Calculated properties

- CrTeBr (Pmmn): r²SCAN+rVV10 (remark: the magnetic order is undecided) net spin moment 1.0 μ_B/atom
- K2TiF6 (P-3m1): r²SCAN net spin moment 0.0 μ_B/atom